## Hf4Ru5Sn (space group P4/mmm)
r2SCAN results
mean Bader charge (Hf): 1.60 e
mean Bader charge (Ru): -1.38 e
mean Bader charge (Sn): 0.51 e

## Mg6PdAg2 (space group P-3m1, no. 164)
r2SCAN results
remark: metallic, and in good metals electrons carry most of the heat
electronic thermal conductivity by Wiedemann Franz at 300 K: 140 W/(m K)
bulk over shear modulus: 2.14
longitudinal sound speed: 4.60 km/s
transverse sound speed: 2.47 km/s
mean sound speed: 2.76 km/s
Debye temperature: 310 K
minimum lattice thermal conductivity: 0.75 W/(m K)

## Sr2CaPt7Al2 (space group R-3m, no. 166)
r2SCAN results
electrons per atom (filled shells, Pt 5d): 9.2
band centre from the Fermi level (filled shells, Pt 5d): -3.35 eV
electrons per atom (filled shells, Al 3p): 2.3
band centre from the Fermi level (filled shells, Al 3p): -4.31 eV

## NbRuRhAu (space group Pmmm, no. 47)
r2SCAN results
mean Bader basin volume (Nb): 12.3 Å³
mean Bader basin volume (Ru): 15.6 Å³
mean Bader basin volume (Rh): 15.5 Å³
mean Bader basin volume (Au): 17.5 Å³

## LiSnCl3 (space group R3c, no. 161)
r2SCAN+rVV10 results
energy above hull: 19 meV/atom
cohesive energy: 3.37 eV/atom
density: 3.17 g/cm³
formation energy with spin-orbit coupling: -1.557 eV/atom

## LaPdGa11 (space group C2/m, no. 12)
r2SCAN results
colour CIELAB (L*): 90
colour CIELAB (a*): 0.00
colour CIELAB (b*): 1
colour CIELAB (C*): 1

## Mn3V2O8 (space group I-4, no. 82)
r2SCAN+U shifted to the HSE06 gap results
onset of direct absorption at 1 per μm: 2.93 eV
computed onset above band gap: 0.06 eV
onset of direct absorption at 10 per μm: 3.23 eV
direct absorption at 589 nm: 0.00 per μm
efficiency of an ideal solar cell 0.5 μm thick by direct absorption: 5.4 %

## Y4Ge2C (space group Cmce, no. 64)
r2SCAN results
electrons per atom (filled shells, Y 4d): 1.9
electrons per atom (filled shells, Ge 4s): 1.4
band centre from the Fermi level (filled shells, Ge 4s): -8.09 eV
electrons per atom (filled shells, Ge 4p): 3.4
band centre from the Fermi level (filled shells, Ge 4p): -1.82 eV
electrons per atom (filled shells, C 2p): 3.3

## BaPt2Al5 (space group Immm, no. 71)
r2SCAN results
states at the Fermi level per eV per atom of its element (Ba 5d): 0.29
states at the Fermi level per eV per atom of its element (Pt 5d): 0.15
states at the Fermi level per eV per atom of its element (Al 3p): 0.24

## La2ScPd4Ga3 (space group P-4m2, no. 115)
r2SCAN results
unscreened plasma energy of free electrons: 3.58 eV
least unscreened plasma energy over polarisations: 1.76 eV
lowest plasmon: 11.66 eV
plasmonic quality −ε1/ε2 at 633 nm: 0.25
sunlight absorbed by an opaque piece: 40 %
daylight through a 10 nm film: 34 %

## Rh2WIn (space group P4/mmm, no. 123)
r2SCAN results
electrons per atom (filled shells, In 5p): 2.2
band centre from the Fermi level (filled shells, In 5p): -4.31 eV

## C11H11N5O7 (space group P-1, no. 2)
r2SCAN+rVV10 shifted to the HSE06 gap results
refractive index at long wavelengths: 1.87
electronic permittivity: 3.51
refractive index at 589 nm: 2.03
birefringence at long wavelengths: 0.618
birefringence at 589 nm: 0.824
onset of direct absorption at 1 per μm: 2.71 eV

## BaY2PtO5 (space group P4/mbm, no. 127)
r2SCAN results
field gradient Vzz (Ba): -6.53 ×10²¹ V/m²
field gradient's asymmetry (Ba): 0.00
quadrupole coupling size (Ba): 37.2 MHz
highest NQR line (Ba): 18.6 MHz
field gradient Vzz (Y): 5.44 ×10²¹ V/m²
field gradient's asymmetry (Y): 0.11

## Hf2ZrFeIr2Al3 (space group Cm)
r2SCAN results
nearest neighbours (Fe–Al): 2.45 Å
nearest neighbours (Ir–Al): 2.68 Å
nearest neighbours (Hf–Ir): 2.75 Å
nearest neighbours (Zr–Ir): 2.78 Å

## ScCr2Al4 (space group I4/mmm, no. 139)
r2SCAN results
wavelength (dip in reflectance): 520 nm
reflectance (dip in reflectance): 49 %

## SrLa2MgN (space group P4/mmm, no. 123)
r2SCAN+rVV10 results
width of hyperbolic range: 0.00 eV
mean interband ε2 from 800 to 2500 nm: 23

## La6Ge3SeS2 (space group C2/m, no. 12)
r2SCAN+rVV10 results
band centre from the Fermi level (filled shells, Ge 4p): -0.83 eV
electrons per atom (filled shells, Se 4p): 4.6
band centre from the Fermi level (filled shells, Se 4p): -3.53 eV
electrons per atom (filled shells, S 3p): 4.7
band centre from the Fermi level (filled shells, S 3p): -3.68 eV

## MgTi5In2 (space group Amm2, no. 38)
r2SCAN results
log moment slope with log volume: 0.62
hydrostatic bulk modulus: 91.8 GPa

## Ta2NiP (space group Amm2, no. 38)
r2SCAN results
elastic constant (C44): 130 GPa
elastic constant (C55): 124 GPa
elastic constant (C66): 158 GPa

## C14H19N3 (space group P2_1, no. 4)
r2SCAN+rVV10 results
mean electron mass: 2.90 m_e

## Zr4AuSnC2 (space group P-6m2)
r2SCAN results
absorption of a small sphere in water (400 to 700 nm): 15 μm²/μm³
absorption of a small sphere in water (700 to 1350 nm): 6.7 μm²/μm³

## Mg8GaSn2 (space group C2/m, no. 12)
r2SCAN results
interband ε2 (3 eV): 12
interband ε2 (5 eV): 1.9

## TiTaFe2 (space group Fm-3m, no. 225)
r2SCAN results
wavelength (dip in reflectance): 520 nm
reflectance (dip in reflectance): 52 %

## LuNiGe2 (space group Cmcm, no. 63)
r2SCAN results
remark: metallic, and in good metals electrons carry most of the heat
electronic thermal conductivity by Wiedemann Franz at 300 K: 28 W/(m K)
bulk over shear modulus: 3.21
longitudinal sound speed: 4.16 km/s
transverse sound speed: 1.95 km/s
mean sound speed: 2.19 km/s
Debye temperature: 255 K
minimum lattice thermal conductivity: 0.68 W/(m K)